* NHN/Ru(0001) adsorption system: rev-vdW-DF2 shortest bond from adsorbate N to surface Ru 2.00 Å, N-N bond length within the adsorbate 1.33 Å, N-H bond length within the adsorbate 1.04 Å